Simulation summary

At the HISS level, As_Si near the SiO2/Si3N4 interface (at a depth of 1.1 Å in amorphous SiO2 from interface 2, with 1 N and 3 O nearest neighbors) (remark: one site in one model; the same calculation in HSE06 missed its lab check) shows a +1/0 trap level above the valence band edge of amorphous Si3N4 of 1.50 eV and a 0/-1 trap level above the valence band edge of amorphous Si3N4 of 1.65 eV.